First-principles data

1. tetragonal Mo2VRh [P4/mmm], at the lattice parameters of Ta2VRh: HSE06 hybrid DFT electronic density of states near the Fermi level (within about 0.2 eV) 0.845 states/eV per atom, average Fermi velocity 3.596 10⁵ m/s
2. monoclinic CaPt3ZnAl [P2/m]: optB88-vdW electronic density of states near the Fermi level (within about 0.2 eV) 0.356 states/eV per atom
3. Sc2ZrMg [Pmm2]: r2SCAN+SOC electronic density of states near the Fermi level (within about 0.2 eV) 1.346 states/eV per atom, average Fermi velocity 1.958 10⁵ m/s
4. CoNi2Ga3 [P4/mmm]: DFT-LDA electronic density of states near the Fermi level (within about 0.2 eV) 0.553 states/eV per atom
5. monoclinic ZrMoSi2 [P21/m], at the lattice parameters of ZrTiSi2: HISS electronic density of states near the Fermi level (within about 0.2 eV) 0.481 states/eV per atom
6. orthorhombic Ti3Rh [Cmcm]: DFT (PBEsol) electronic density of states near the Fermi level (within about 0.2 eV) 1.025 states/eV per atom, Hill-averaged shear modulus GH 63.25 GPa, Hill Young's modulus EH 167.3 GPa, ν_VRH 0.323, longitudinal acoustic velocity (polycrystalline average) 5.989 km/s, polycrystalline transverse sound velocity 3.063 km/s
7. tetragonal Sn4CdTe5 [I4], at the lattice parameters of Sn4GeTe5: HSE06 hybrid DFT electronic density of states near the Fermi level (within about 0.2 eV) 0.078 states/eV per atom
8. PtPd2 [Cmcm]: HSE03 (remark: doubtful: it relaxed to a cell whose proportions differ from the given one's by over 8%) electronic density of states near the Fermi level (within about 0.2 eV) 1.120 states/eV per atom
9. tetragonal TiIrCo2 [P4/mmm], at the lattice parameters of TiIrPt2: r2SCAN meta-GGA (remark: doubtful) electronic density of states near the Fermi level (within about 0.2 eV) 0.647 states/eV per atom, average Fermi velocity 3.218 10⁵ m/s, spin polarization ratio near the Fermi energy -72.59 %, largest on-site spin moment 1.832 Bohr magnetons, directionally averaged bare plasma frequency 3.930 eV, Drude ħω_p (ab-plane component) 3.653 eV
10. RhIr2Mg3 [P4/mmm], on the lattice of RhNi2Mg3: optB88-vdW electronic density of states near the Fermi level (within about 0.2 eV) 0.726 states/eV per atom
11. tetragonal MoNi2Al [P4/mmm]: HSE06 hybrid DFT electronic density of states near the Fermi level (within about 0.2 eV) 0.515 states/eV per atom, Hill-averaged shear modulus GH 101.7 GPa, Hill Young's modulus EH 263.9 GPa, elastic tensor component C11 355.1 GPa, elastic tensor component C12 132.1 GPa, elastic tensor component C13 174.6 GPa
12. rhombohedral Al5P2As2Bi [R3m], (0001) biaxial strain, ε = -0.5%: optB88-vdW electronic density of states near the Fermi level (within about 0.2 eV) 0.079 states/eV per atom, elastic strain energy 0.523 meV/atom, average in-plane stress (tensile positive) -0.687 GPa
13. rhombohedral SbGaPAs [R3m]: r2SCAN meta-GGA electronic density of states near the Fermi level (within about 0.2 eV) 0.071 states/eV per atom
14. Ni3Al [Fm-3m]: DFT (PBEsol) electronic density of states near the Fermi level (within about 0.2 eV) 0.726 states/eV per atom, average Fermi velocity 2.967 10⁵ m/s
15. tetragonal YFe2Ga2C [P4/mmm], ε_biax = +3% in the (001) plane, all other strains zero: WC electronic density of states near the Fermi level (within about 0.2 eV) 0.791 states/eV per atom
16. orthorhombic NbRuMo4 [Cmm2]: r2SCAN meta-GGA electronic density of states near the Fermi level (within about 0.2 eV) 0.950 states/eV per atom, directionally averaged bare plasma frequency 5.635 eV, (ρλ)_avg over directions 8.289 10⁻¹⁶ Ω m²